Computed values

hydroxylated m-HfO2(-111) with 2.3 terminal and 2.3 bridging OH groups per nm², band of the O-H stretch of hydrogen-bonded OH bonded to two Hf (the 2nd highest in wavenumber of 3 such; one mode per cell) at the reacting site after the step O-H* + TaCl5 → O-TaCl4* + HCl, cell covering 1.3 square nanometres; rev-vdW-DF2 (remark: not checked against measurements; the product may have lower forms); infrared intensity (per cell, field normal to the surface): 13 km/mol